Simulation summary

[DFT-PBEsol] GaIrRhSc (F-43m, No. 216): bulk modulus B0 = 199 GPa
[PET-OMat-S (machine-learned potential)] CdCu2SSe2SiTe (Cm, No. 8): bulk modulus B0 = 58 GPa